Formula; Symmetry; Method; Calculated energy gap [eV]
CsLuO2; P6_3/mmc, No. 194; r2SCAN+D3(BJ)-ATM; 2.99
Al2BP3; I-4m2; PBEsol; 0.72